Calculated properties

Compound  Case  Functional  Remark  Binding energy of the defect to the domain wall, positive for attraction [eV]
vacancy on the O sublattice at the 180° ferroelectric domain wall on (100) in polar orthorhombic (Pca2₁) Hf0.5Zr0.5O2  with the tetragonal pattern kept and the polar layers in register, cations ordered in planes that alternate along c, charge 0, defect at (0.25, 0.25, 0.25) of the non-polar parent's cell, 4-fold O site, one defect per 51 Å² of wall  r2SCAN+rVV10  not checked against measurements; the fixed cell favours places midway through a step  0.015
N dopant on the O site at the 180° (010) domain wall in orthorhombic Pca2_1 Hf0.5Zr0.5O2  with the tetragonal pattern kept and the polar layers in register, cations ordered in planes that alternate along c, charge -1, defect at (0.25, 0.75, 0.25) of the non-polar parent's cell, 3-fold O site, one defect per 53 Å² of wall  r2SCAN+rVV10  not checked against measurements; the wall slides freely from some places; the wall is held partway through a step, so it depends on the defects' spacing; uncorrected for its images' field, which can attract the wall  0.236